Simulation summary

Crystal & Case & Functional & Remark & Result \\
\hline
o-Hf0.5Zr0.5O2(100)/a-SiO2 heterostructure & O vacancy with added 2 H (charge +2; 0.7 Å into the amorphous SiO2 from the interface; nearest its centre are Si at 1.0 Å, O at 1.2 Å and H at 1.6 Å) in a stack & PBEsol on HSE06 geometries & atoms' shifts narrowly missed their lab check; one small model of the interface; the alloy is an ordered stand-in; includes a wider rearrangement of the stack & initial-state Hf 4f binding-energy shift caused by the defect (one atom 3.2 Å from the defect's centre) 0.33 eV; initial-state O 1s binding-energy shift caused by the defect (one atom 3.5 Å from the defect's centre, the 3rd highest in value of 3 sorts there) 0.35 eV; initial-state O 1s binding-energy shift caused by the defect (one atom 3.5 Å from the defect's centre, the 2nd highest in value of 3 sorts there) 0.68 eV; initial-state O 1s binding-energy shift caused by the defect (one atom 3.5 Å from the defect's centre, the highest in value of 3 sorts there) 0.74 eV; initial-state O 1s binding-energy shift caused by the defect (one atom 3.6 Å from the defect's centre) 0.67 eV; initial-state O 1s binding-energy shift caused by the defect (mean over 2 atoms 3.7 Å from the defect's centre) 0.48 eV \\
HfO2/SiO2 on a (110)-oriented silicon substrate & O vacancy (charge 0; 0.9 Å into the amorphous HfO2 from the SiO2/HfO2 interface nearest the channel's upper face; nearest its centre are Hf at 1.9 Å, Hf at 2.1 Å and Hf at 2.1 Å) in a stack & PBEsol on HSE06 geometries & atoms' shifts narrowly missed their lab check; one small model of the interface & initial-state Hf 4f binding-energy shift caused by the defect (one atom 1.9 Å from the defect's centre) 0.01 eV; initial-state Hf 4f binding-energy shift caused by the defect (mean over 2 atoms 2.1 Å from the defect's centre) -0.02 eV; initial-state O 1s binding-energy shift caused by the defect (one atom 2.3 Å from the defect's centre) 0.48 eV; initial-state O 1s binding-energy shift caused by the defect (one atom 2.5 Å from the defect's centre) 0.15 eV; initial-state O 1s binding-energy shift caused by the defect (one atom 2.7 Å from the defect's centre) 0.19 eV; initial-state O 1s binding-energy shift caused by the defect (one atom 2.8 Å from the defect's centre) 0.02 eV \\
monoclinic HfO2(001) between Ti3AlC(001) electrodes & Cl on O's site (2.2 Å into the monoclinic HfO2(001) from the electrode's outer plane; nearest its centre are Cl at 0.0 Å, Ti at 2.4 Å and Hf at 2.4 Å) in a stack & PBEsol on r2SCAN geometries & atoms' shifts narrowly missed their lab check; one small model of the interface; the stack's own moments are left out & initial-state Hf 4f binding-energy shift caused by the defect (one atom 3.5 Å from the defect's centre) -0.06 eV; initial-state O 1s binding-energy shift caused by the defect (one atom 3.7 Å from the defect's centre) 0.06 eV; initial-state Ti 2p binding-energy shift caused by the defect (one atom 3.9 Å from the defect's centre) -0.13 eV; initial-state O 1s binding-energy shift caused by the defect (one atom 3.9 Å from the defect's centre) 0.06 eV \\
amorphous HfO2 on amorphous SiO2 & interstitial H (charge -1; 1.8 Å into the amorphous SiO2 from the interface; nearest its centre are H at 0.0 Å, Hf at 1.8 Å and O at 2.6 Å) in a stack & PBEsol on HSE06 geometries & atoms' shifts narrowly missed their lab check; one small model of the interface & initial-state Hf 4f binding-energy shift caused by the defect (one atom 1.8 Å from the defect's centre) -0.83 eV; initial-state O 1s binding-energy shift caused by the defect (one atom 2.6 Å from the defect's centre, the 3rd highest in value of 3 sorts there) -0.66 eV; initial-state O 1s binding-energy shift caused by the defect (mean over 2 atoms 2.6 Å from the defect's centre, the 2nd highest in value of 3 sorts there) -0.28 eV; initial-state O 1s binding-energy shift caused by the defect (one atom 2.6 Å from the defect's centre, the highest in value of 3 sorts there) -0.09 eV; initial-state Si 2p binding-energy shift caused by the defect (one atom 2.8 Å from the defect's centre) -0.11 eV; initial-state O 1s binding-energy shift caused by the defect (one atom 3.1 Å from the defect's centre) -0.34 eV \\
non-crystalline HfO2 layer over a non-crystalline Al2O3 underlayer & O vacancy (charge -2; spin moment 2 μB; 5.1 Å into the amorphous HfO2 from the interface; nearest its centre are Hf at 1.9 Å, Hf at 2.2 Å and Hf at 2.2 Å) in a stack & PBEsol on HSE06 geometries & atoms' shifts narrowly missed their lab check; one small model of the interface; includes a wider rearrangement of the stack & initial-state Hf 4f binding-energy shift caused by the defect (one atom 1.9 Å from the defect's centre) -0.82 eV; initial-state Hf 4f binding-energy shift caused by the defect (one atom 2.2 Å from the defect's centre, the lower in value of 2 sorts there) -0.83 eV; initial-state Hf 4f binding-energy shift caused by the defect (one atom 2.2 Å from the defect's centre, the higher in value of 2 sorts there) -0.50 eV; initial-state Hf 4f binding-energy shift caused by the defect (one atom 2.5 Å from the defect's centre) -0.88 eV; initial-state O 1s binding-energy shift caused by the defect (mean over 2 atoms 2.6 Å from the defect's centre) -0.12 eV; initial-state O 1s binding-energy shift caused by the defect (one atom 2.7 Å from the defect's centre, the lower in value of 2 sorts there) -0.08 eV \\
Pt(111)-electrode/monoclinic HfO2(010)/Pt(111)-electrode structure & interstitial F (1.9 Å into the monoclinic HfO2(010) from the electrode's outer plane; nearest its centre are F at 0.0 Å, Hf at 2.1 Å and Hf at 2.1 Å) in a stack & PBEsol on r2SCAN geometries & atoms' shifts narrowly missed their lab check; one small model of the interface & initial-state Hf 4f binding-energy shift caused by the defect (one atom 2.1 Å from the defect's centre, the lower in value of 2 sorts there) -0.08 eV; initial-state Hf 4f binding-energy shift caused by the defect (one atom 2.1 Å from the defect's centre, the higher in value of 2 sorts there) 0.03 eV; initial-state Pt 4f binding-energy shift caused by the defect (one atom 2.2 Å from the defect's centre) 0.38 eV; initial-state O 1s binding-energy shift caused by the defect (one atom 2.5 Å from the defect's centre, the lower in value of 2 sorts there) -0.35 eV; initial-state O 1s binding-energy shift caused by the defect (one atom 2.5 Å from the defect's centre, the higher in value of 2 sorts there) -0.16 eV; initial-state O 1s binding-energy shift caused by the defect (mean over 2 atoms 2.7 Å from the defect's centre) -0.15 eV \\